Simulation summary

formula & system & functional & remark & result \\
\hline
otherwise hydrogen-saturated 2×1 silicon (001) surface & band of the Ge-H stretch of GeH bonded to Ge and two Si (one mode per cell) at the reacting site after the step AsH3(g) → AsH2* + H* (at the two atoms of one dimer (bare Ge and bare Ge)), 2.4 nm² surface cell & GGA-PBEsol & not checked against measurements; the product may have lower forms; rough, from few k-points & infrared intensity (per cell, summed over both in-plane directions) 35 km/mol \\
(0001) face of beta-Si3N4 carrying 6.0 NH2 sites and 6.0 NH sites per nm² & band of the N-H stretch of hydrogen-bonded NH bonded to two Si (the lower in wavenumber of 2 such; one mode per cell) at the reacting site after the step N-H* + SiMe3Cl → N-SiMe2Cl* + CH4, 1.5 nm² surface cell & r²SCAN+rVV10 & not checked against measurements; the product may have lower forms & infrared intensity (per cell, field normal to the surface) 89 km/mol \\
otherwise H-covered Ge(110) & band of the Si-H stretch of SiH bonded to two Cl and Ge (one mode per cell) at the reacting site after the step SiH2Cl2(g) → SiHCl2* + H* (at two bonded surface atoms (bare Ge and bare Ge)), 1.4 nm² cell & GGA-PBEsol & not checked against measurements; the product may have lower forms & infrared intensity (per cell, field normal to the surface) 0.0 km/mol \\
bare Ru(0001) & band of the torsion of CH3 bonded to N (mixed with the skeletal bend at N bonded to two C, Hf and Ru; rock of CH3 bonded to N; the higher in wavenumber of 2 such; one mode per cell) at the reacting site after the step Hf(NMe2)4 → Hf(NMe2)3* + NMe2*, 1.0 nm² cell & GGA-PBEsol & not checked against measurements; the product may have lower forms & infrared intensity (per cell, field normal to the surface) 0.6 km/mol \\
amorphous SiO2 with 4.1 OH/nm² & band of the rock of CH2 bonded to C and N (mixed with the rock of CH3 bonded to C; the lower in wavenumber of 2 such; 3 modes per cell) at the reacting site after the step O-H* + Hf(NEtMe)4 → O-Hf(NEtMe)3* + HNEtMe, 1.5 nm² surface cell & rev-vdW-DF2 & not checked against measurements; one small patch, and a learned potential made the glass; the product may have lower forms & infrared intensity (per cell, field normal to the surface) 2.8 km/mol \\
hydroxylated m-ZrO2(-111) with 4.5 bridging OH/nm² & band of the O-H stretch of OH bonded to two Zr (5 modes per cell) at the reacting site before the step O-H* + HfCl4 → O-HfCl3* + HCl, 1.3 nm² surface cell & GGA-PBEsol & not checked against measurements; rough, from few k-points & infrared intensity (per cell, summed over both in-plane directions) 120 km/mol \\
(10-10) face of AlN whose topmost Al atoms each carry one NH2 and whose topmost N atoms each carry one H & band of the symmetric N-H stretch of weakly hydrogen-bonded NH2 bonded to Al (2 modes per cell) at the reacting site before the step N-H* + SiMe3(NMe2) → N-SiMe3* + HNMe2, 0.9 nm² surface cell & rev-vdW-DF2 & not checked against measurements & infrared intensity (per cell, field normal to the surface) 0.2 km/mol \\
hydroxylated monoclinic HfO2(-111) with terminal and bridging OH densities of 2.3 and 2.3 nm⁻² respectively & band of the bend of OH bonded to two Hf (the higher in wavenumber of 2 such; one mode per cell) at the reacting site before the step OH* + aniline → NHPh* + H2O, 1.3 nm² surface cell & rev-vdW-DF2 & not checked against measurements & infrared intensity (per cell, field normal to the surface) 0.2 km/mol \\
hydroxylated MgO(111), with 13.1 bridging OH per nm² & band of the O-H stretch of weakly hydrogen-bonded OH bonded to three Mg (3 modes per cell) at the reacting site after the step O-H* + HfCl4 → O-HfCl3* + HCl, 0.9 nm² surface cell & GGA-PBEsol & not checked against measurements; the product may have lower forms & infrared intensity (per cell, field normal to the surface) 300 km/mol \\
bare Mo(110) & band of the scissor of NH2 bonded to two Mo (one mode per cell) at the reacting site after the step NH3 → NH2* + H* (NH3 dissociates at a bond to H), 1.1 nm² cell & r²SCAN+rVV10 & not checked against measurements; the product may have lower forms & infrared intensity (per cell, field normal to the surface) 28 km/mol \\
hydroxyl-covered (0001) face of alpha-Al2O3 with 15.3 bridged OH groups/nm² & band of the O-H stretch of hydrogen-bonded OH bonded to two Al and Hf (2 modes per cell) at the reacting site after the step O-H* + HfI4 → O-HfI3* + HI, 1.4 nm² surface cell & r²SCAN+rVV10 & not checked against measurements; the product may have lower forms & infrared intensity (per cell, field normal to the surface) 12 km/mol \\
GaAs(100)-(2×2), ending in As dimers with one H each & band of the bend of AsH bonded to As and two Ga (the lower in wavenumber of 2 such; 4 modes per cell), 1.3 nm² surface cell & GGA-PBEsol & not checked against measurements & infrared intensity (per cell, field normal to the surface) 0.0 km/mol \\
pristine Cu(111) & band of the antisymmetric deformation of CH3 bonded to C (2 modes per cell) at the reacting site after the step EtSH → SEt* + H* (EtSH dissociates at a bond to H), 0.9 nm² surface cell & rev-vdW-DF2 & not checked against measurements; the product may have lower forms & infrared intensity (per cell, field normal to the surface) 7.9 km/mol \\
Si0.5Ge0.5(100), with OH on each dimer's Si and H on its Ge, on alternate sides of the row & band of the O-H stretch of OH bonded to Si (4 modes per cell), 1.2 nm² cell & rev-vdW-DF2 & not checked against measurements; one random arrangement of the alloy & infrared intensity (per cell, field normal to the surface) 55 km/mol \\